Within r2SCAN molecular dynamics, one impact of a neutral 35 eV Ar atom on monolayer of MoS2 (incident along the normal, aimed at a point 0.1 Å from the middle of the widest gap between the top atoms, on a line that passes 1.73 Å from S at the top and 1.87 Å from S at the top, slab at 0 K, depths below the host's highest atom, negative above it) (remark: one trajectory, not a mean) is found to have a kinetic energy of the projectile (at 37.4 fs) of 9.25 eV, a kinetic energy of the projectile (at 70.7 fs) of 0.64 eV, a kinetic energy of the projectile (at 159.7 fs) of 3.09 eV, a kinetic energy of the projectile (at 198 fs) of 8.58 eV and a kinetic energy of the projectile (at 217.9 fs) of 9.06 eV.